First-principles data

In the lab, SrMnO3 (cubic perovskite, Pm-3m) shows an ordered moment of 2.6 μB (for Mn). We ran r2SCAN on SrMnO3 (P63/mmc) and found that its largest spin moment on one atom is 2.800 μB. We ran AM05 on SrCaScReO₆ (F-43m, no. 216) (m/n superlattice, m = 1, n = 1) (remark: doubtful) and found that its largest spin moment on one atom is 0.000 μB. We ran r2SCAN on Bi₂AlRuO₆ (R3, no. 146) (m/n superlattice, m = 2, n = 2) and found that its largest spin moment on one atom is 0.835 μB. We ran LDA+U on a nanosheet of cobaltous chloride (CoCl₂) (bilayer, 0° twist, Cl over deeper-lying Cl) and found that its largest spin moment on one atom is 2.641 μB. When MnFeC2O6 (R32) (2 + 2 superlattice) is calculated with WC (remark: not the ground state; doubtful: the run may have ended in a false, metastable or unconverged electronic or spin state), the largest spin moment on one atom is 4.136 μB. When a nanosheet of NiClBr is calculated with MS2, the largest spin moment on one atom is 1.589 μB. When Cs₂V₂I₃Br₃ (P-6m2, no. 187) (m/n superlattice, m = 1, n = 1) is calculated with LDA+U, the largest spin moment on one atom is 2.705 μB. When Fe₂CoNiB₄ (Pmm2, no. 25) (m/n superlattice, m = 1, n = 1) is calculated with PBE, the largest spin moment on one atom is 0.823 μB. We ran r2SCAN on TiWV2O8 (P2) (2 + 2 superlattice) and found that its largest spin moment on one atom is 1.861 μB. We ran HSE03 on HfCrCN (P3m1, no. 156) (remark: not the ground state) and found that its largest spin moment on one atom is 2.391 μB. We ran PBE0 on GdLaO₃ (P3m1, no. 156) and found that its largest spin moment on one atom is 6.847 μB. We ran PBE+D3(BJ) on a nanosheet of VTeSe (double layer, interlayer rotation 180°, Se at the V top site) and found that its largest spin moment on one atom is 0.908 μB and its binding energy of the two layers is 0.582 J/m². When MnSO4 (Cmcm) is measured, the ordered moment is 4.8 μB (orthorhombic, for Mn, 4.2 K). We ran PBE on alpha-manganous sulfate and found that its largest spin moment on one atom is 4.140 μB. When MgFeS₂O₈ (C2/m, no. 12) (m/n superlattice, m = 1, n = 1) is calculated with PBEsol+U, the largest spin moment on one atom is 3.736 μB. As measured, FeSO4 (Cmcm) has an ordered moment of 4.1 μB (CrVO4 type, for Fe). When α-FeSO4 (Cmcm) is calculated with TPSS, the largest spin moment on one atom is 3.626 μB. We ran PBEsol on La₂MnCoSiGe (Pm, no. 6) (m/n superlattice, m = 2, n = 2) and found that its largest spin moment on one atom is 1.992 μB.